Within rev-vdW-DF2//r²SCAN+rVV10, the reaction O-H* + benzaldehyde → O-(benzaldehyde·H)* on amorphous HfO$_2$ with 6.7 OH/nm² (surface cell area 1.19 nm²) (remark: r2SCAN+rVV10 missed its lab check on barriers; one patch of a glass that a learned potential made) is found to have an activation barrier from the adsorbed state of 0.98 eV and a transition-state level, with the zero of energy at the separated reactants of -0.17 eV.
The reaction GeH2* → GeH* + H* (decomposition of an adsorbed fragment; the group's H moves to a surface Si atom that is two bonds from its site) bridging the two atoms of one dimer (Si and Si) on otherwise clean 2×1 surface of fully strained Si$_{0.5}$Ge$_{0.5}$(001) on Si, in-plane strain −2.0% (2.36 nm² supercell) was studied in rev-vdW-DF2//r²SCAN+rVV10 (remark: r2SCAN+rVV10 missed its lab check on barriers; one random arrangement of the alloy), where its activation energy equals 0.66 eV and its reverse activation energy equals 0.87 eV.
The reaction AsH2C(CH3)3(g) → AsHC(CH3)3* + H* (dissociative adsorption; AsHC(CH3)3 goes to the In atom and H to the P atom) at two bonded surface atoms (bare In and bare P) on pristine InP(110) (cell area 1.47 nm²) was studied in rev-vdW-DF2//r²SCAN+rVV10 (remark: r2SCAN+rVV10 missed its lab check on barriers), where its activation energy from the adsorbed state equals 1.04 eV, its energy of the activated complex with the isolated reactants taken as zero equals 0.17 eV and its reverse activation energy equals 1.20 eV.
The reaction O-H* + SiMe2(NMe2)2 → O-SiMe2(NMe2)* + HNMe2 (first ligand exchange) on hydroxylated alpha-Al$_2$O$_3$ (0001) surface with 15.3 bridging OH groups per square nanometre (1.37 nm² supercell) was studied in HSE06-D3(BJ)//r²SCAN+rVV10 (remark: r2SCAN+rVV10 missed its lab check on barriers), where its activation energy from the adsorbed state equals 1.99 eV, its ΔE‡ measured from the infinitely separated reactants equals 1.08 eV, its activation energy of the reverse reaction starting from the adsorbed products equals 2.64 eV and its effective energy barrier including the desorption step (largest climb from any state to any later state) equals 1.99 eV.
The reaction O-AlMe(OiPr)* + H → O-Al(OiPr)* + CH4 (ligand's removal by a hydrogen atom; following O-H* + AlMe2(OiPr) → O-AlMe(OiPr)* + CH4; the grafted Al is bonded to one O and one OH of the surface) on OH-terminated α-cristobalite SiO$_2$(101), 4.9 single SiOH/nm² (1.63 nm² supercell) was studied in ωB97M-V//r²SCAN+rVV10 (remark: not checked against measurements), where its activation energy from the adsorbed state equals 0.94 eV, its ΔE‡ measured from the infinitely separated reactants equals 1.06 eV, its activation energy of the reverse reaction starting from the adsorbed products equals 1.95 eV and its effective energy barrier including the desorption step (largest climb from any state to any later state) equals 1.06 eV.
The reaction SiH3(NiPr2) → C6H16NSi* + H* (by C-H scission; SiH3(NiPr2) = (diisopropylamino)silane) on pristine Cu(111) (surface cell area 0.88 nm²) was studied in r²SCAN+rVV10 (remark: this method missed its lab check on barriers), where its activation barrier from the adsorbed state equals 1.08 eV and its transition-state level, with the zero of energy at the separated reactants equals -0.15 eV.
The reaction SiH4(g) → SiH3* + H* (dissociative adsorption) at the two atoms of one dimer (bare Si and bare Si) on Br-terminated Si(001)-(2×1) except at the reaction site (2.36 nm² supercell) was studied in HSE06-D3(BJ)//r²SCAN+rVV10 with a CCSD(T) cluster correction (remark: r2SCAN+rVV10 missed its lab check on barriers), where its activation energy from the adsorbed state equals 0.34 eV, its ΔE‡ measured from the infinitely separated reactants equals -0.19 eV, its reverse activation energy equals 2.19 eV and its effective energy barrier (largest climb from any state to any later state on the path) equals 0.34 eV.
Within rev-vdW-DF2//r²SCAN+rVV10, the reaction C3H9OSi* + H* → C3H10OSi at a full inhibitor layer of (dimethylamino)trimethylsilane (bound by SiMe3(NMe2) + H* → SiC3H9* + C2H7N; 3.9 per nm²) on amorphous Ta$_2$O$_5$ with 4.7 OH/nm² (surface cell area 1.27 nm²) (remark: r2SCAN+rVV10 missed its lab check on layers' densities and losses; one patch of a glass that a learned potential made; the slab has a lower form) is found to have an activation barrier of 1.09 eV, a heat of reaction at the DFT energy level (ΔE), to adsorbed products of 0.50 eV, an E$_{rxn}$, separated final state of 1.24 eV and a desorption energy of the gaseous by-product of 0.74 eV.
The reaction Al(CH3)3(g) + H* → Al(CH3)2* + CH4(g) (exchange with a surface group; the molecule's C atom bonds to the surface group's H atom, and the rest of the molecule stays on the surface) at a surface N atom on GaN (000$\bar{1}$) face covered with adsorbed hydrogen (fractional H surface coverage 0.75, slab supercell with 1.05 nm² surface area per side) was studied in r²SCAN+rVV10 (remark: not checked against measurements), where its activation energy from the adsorbed state equals 1.38 eV, its ΔE‡ measured from the infinitely separated reactants equals -0.93 eV and its activation energy of the reverse reaction starting from the adsorbed products equals 0.96 eV.
The reaction N-H* + Si2Cl6 → N-Si(SiCl3)Cl2* + HCl on amorphous Si$_3$N$_4$ with 4.3×10¹⁴ cm⁻² NH$_2$ and 4.3×10¹⁴ cm⁻² NH (surface cell area 1.16 nm²) was studied in r²SCAN+rVV10 (remark: this method missed its lab check on barriers; includes a surface proton's move; its edge-sharing tetrahedra may be unusually reactive; one patch of a glass that a learned potential made; the slab has a lower form), where its activation barrier from the adsorbed state equals 0.72 eV.
Within r²SCAN+rVV10, the reaction Ge2H6(g) → GeH3* + GeH3* (dissociative adsorption; GeH3 goes to the Si atom and GeH3 to the As atom) at the two atoms of one dimer (bare Si and bare As) on H-terminated Si(001)-(2×1) except at the reaction site (2.36 nm² supercell) (remark: this method missed its lab check on barriers) is found to have an activation energy from the adsorbed state of 0.60 eV, a ΔE‡ measured from the infinitely separated reactants of 0.19 eV, a reverse activation energy of 0.72 eV and an effective energy barrier (largest climb from any state to any later state on the path) of 0.60 eV.
Within rev-vdW-DF2//r²SCAN+rVV10, the etch step *IrBr2 + *Br → IrBr3(g) (the Ir is an adatom, and takes Br from the terrace) on Ir(111) with 3.9 Br per nm² on its terrace (1.02 nm² cell) (remark: not checked against measurements; a higher saddle may lie on the way; the saddle may be that of another motion) is found to have an activation energy of 0.13 eV and an E$_a$,rev (from the adsorbed products) of 0.11 eV.
The reaction aniline → NHPh* + H* (by N-H scission) on pristine Ru(0001) (surface cell area 1.01 nm²) was studied in rev-vdW-DF2//r²SCAN+rVV10 (remark: r2SCAN+rVV10 missed its lab check on barriers), where its activation barrier from the adsorbed state equals 0.91 eV and its transition-state level, with the zero of energy at the separated reactants equals -2.12 eV.
Within HSE06-D3(BJ)//r²SCAN+rVV10, the reaction O-H* + HfCpCl3 → O-HfCl3* + CpH (HfCpCl3 = trichloro(cyclopentadienyl)hafnium) on amorphous WO3 with 4.1 OH per nm² (a model of tungsten's native oxide) (1.46 nm² cell) (remark: r2SCAN+rVV10 missed its lab check on barriers; one patch of a glass that a learned potential made) is found to have an activation barrier from the adsorbed state of 1.02 eV and a transition-state level, with the zero of energy at the separated reactants of -0.31 eV.
The ligand transfer F* + AlCl(CH3)2 → Cl* + AlF(CH3)2, which hands Cl to a top Zr atom (originally bonded to 6 F; already with 1 Cl in place of as many F) on beta-ZrF$_4$ (100) (1.54 nm² supercell) was studied in ωB97M-V//r²SCAN+rVV10 (remark: r2SCAN+rVV10 missed its lab check on barriers; a higher saddle may lie on the way; a lower path may exist), where its activation energy from the adsorbed state equals 0.59 eV, its relative energy of the transition state, with the separated reactants as zero equals -1.18 eV, its E$_a$,rev (from the adsorbed products) equals 0.47 eV and its overall activation barrier including product desorption (maximum energy increase from any state to a subsequent one) equals 2.17 eV.
The reaction SiH3(NSi2H6) → SiH3* + NSi2H6* on pristine W(110) (surface cell area 1.13 nm²) was studied in rev-vdW-DF2//r²SCAN+rVV10 (remark: r2SCAN+rVV10 missed its lab check on barriers), where its activation barrier from the adsorbed state equals 0.54 eV and its transition-state level, with the zero of energy at the separated reactants equals -5.45 eV.
The reaction Ru(EtCp)* + H2 → RuH(EtCp)* + H* (with that H on an atom that held the fragment) on hydroxylated monoclinic ZrO2(-111), with 4.5 bridging OH per nm², carrying the product of O-H* + Ru(EtCp)2 → O-Ru(EtCp)* + EtCpH (surface cell area 1.33 nm²) was studied in HSE06-D3(BJ)//r²SCAN+rVV10 (remark: not checked against measurements; the precursor's own reaction is doubtful), where its activation barrier from the adsorbed state equals 0.51 eV, its transition-state level, with the zero of energy at the separated reactants equals 0.30 eV and its E(adsorbed products) − E(separated reactants) equals 0.00 eV.
The reaction HfCpCl3 → C5H4Cl3Hf* + H* (by C-H scission; HfCpCl3 = trichloro(cyclopentadienyl)hafnium) on pristine Mo(110) (surface cell area 1.12 nm²) was studied in rev-vdW-DF2//r²SCAN+rVV10 (remark: r2SCAN+rVV10 missed its lab check on barriers; a lower path may exist; other bonds change too; the adsorbed molecule has a nearly broken bond), where its activation barrier from the adsorbed state equals 0.42 eV.
Within RPBE//r²SCAN+rVV10, the reaction PH3(g) + Cl* → PH2* + HCl(g) (exchange with a surface group; the two bonds swap partners) at a surface Ge atom on Cl-terminated Ge(111) (1.25 nm² supercell) (remark: not checked against measurements; a higher saddle may lie on the way; the saddle covers only a later part of the step) is found to have an activation energy from the adsorbed state of 2.12 eV, a ΔE‡ measured from the infinitely separated reactants of 2.18 eV, an activation energy of the reverse reaction starting from the adsorbed products of 1.91 eV and an effective energy barrier including the desorption step (largest climb from any state to any later state) of 2.18 eV.
The reaction OH* + H2 → H* + H2O on native-oxide model for ruthenium consisting of a disordered RuO$_2$ layer on Ru(0001) with 3.8 OH per square nanometre (surface cell area 1.57 nm²) was studied in rev-vdW-DF2//r²SCAN+rVV10 (remark: r2SCAN+rVV10 missed its lab check on barriers; its electronic state is in doubt; one patch of a glass that a learned potential made), where its activation barrier from the adsorbed state equals 0.55 eV and its transition-state level, with the zero of energy at the separated reactants equals 0.40 eV.
Within r²SCAN+rVV10, the reaction Ru(EtCp)(dmpd) → Ru(EtCp)* + dmpd* (Ru(EtCp)(dmpd) = (2,4-dimethylpentadienyl)(ethylcyclopentadienyl)ruthenium) at a full inhibitor layer of acetic acid (bound by AcOH → C2H3O2* + ½ H2; 5.6 per nm²) on clean TiN (100) facet (surface cell area 1.78 nm²) (remark: not checked against measurements; from a constrained structure, not a true saddle; its electronic state is in doubt) is found to have an activation barrier from the adsorbed state of 7.20 eV.
The reaction Si-O + H2O → Si-OH + H-O of one molecule with one Si-O bond in amorphous CaMgSi2O6 (at the bond with the lowest transition state found) was studied in rev-vdW-DF2 on r²SCAN+rVV10 geometries (remark: barely checked against measurements; a learned potential made the glass; probably about 0.2 eV too low, to judge by coupled cluster on molecules; the search is unsure in glasses with a metal; includes the molecule's move from another atom, where it may react more easily), where its activation energy E$_a$ from the lowest-energy pre-reaction state at the bond equals 0.31 eV.
The etch step *NbF4 + *F → NbF5(g) (the Nb is an adatom, and takes F from the terrace) on Nb(110) with a terrace F coverage of 0.8 nm⁻² (1.23 nm² supercell) was studied in r²SCAN+rVV10 (remark: not checked against measurements; a higher saddle may lie on the way; other bonds change too), where its activation energy equals 1.17 eV, its E$_a$,rev (from the adsorbed products) equals 0.89 eV and its overall activation barrier including product desorption (maximum energy increase from any state to a subsequent one) equals 4.11 eV.
Within r²SCAN+rVV10, the etch step PF3(g) → F (on 1 Ti) + PF2 (on 1 O and 1 Ti) (PF3 breaking its P-F bond) on clean TiO$_2$(110) (rutile) (1.15 nm² supercell) (remark: not checked against measurements; sensitive to the slab's thickness) is found to have an activation energy from the adsorbed state of 0.92 eV, a relative energy of the transition state, with the separated reactants as zero of 0.26 eV, a reverse activation energy of 1.98 eV and an overall activation barrier (maximum energy increase from any state to a subsequent one) of 0.92 eV.